{"formula": "free pair of neutral ruthenium and indium atoms", "case": "energies in the center-of-mass system, classical scattering by the repulsive branch of the lowest state identified", "xc": "scalar-relativistic Hartree-Fock", "remark": "not checked against measurements", "diffusion cross-section Q⁽¹⁾ at E = 100 eV [Å²]": 5.35, "diffusion cross-section Q⁽¹⁾ at E = 300 eV [Å²]": 3.35, "diffusion cross-section Q⁽¹⁾ at E = 1000 eV [Å²]": 1.87, "diffusion cross-section Q⁽¹⁾ at E = 3000 eV [Å²]": 1.03}
{"formula": "clean Si(001)-(2×1) apart from the reaction site", "case": "reaction I* + H* → HI(g) (recombinative desorption) at the two atoms of one dimer (Si-I and Si-H), 2.36 nm² supercell", "xc": "r²SCAN+rVV10", "remark": "not checked against measurements", "reaction energy to the separated products [eV]": 3.04}
{"formula": "CH3CH(CH3)N + O → CH3C(CH3)N + OH reaction with all species adsorbed on Cu(111)", "xc": "rev-vdW-DF2", "length of the breaking C-H bond in the transition state [Å]": 1.29, "length of the forming H-O bond in the transition state [Å]": 1.38, "rigid-slab imaginary frequency at the first-order saddle point, given as a positive number [cm^-1]": 1370, "total net Bader charge of the adsorbed species in the TS geometry [e]": -1.35, "ΔZPE‡ (forward) [eV]": -0.17}
{"formula": "HfO2 (polar orthorhombic Pca2₁) doped with In on 12.5% of the cation sublattice and charge-balanced by vacancies on 3.12% of O sites", "case": "fully relaxed, single Hf28In4O62 SQS", "xc": "r²SCAN+rVV10", "remark": "not checked against measurements", "bulk modulus (Voigt–Reuss–Hill average) [GPa]": 212, "Hill-averaged shear modulus [GPa]": 101}